[GGA-PBE] platinum disulfide, 2D sheet, on the lattice of PtSe2: calculated energy gap = 1.39 eV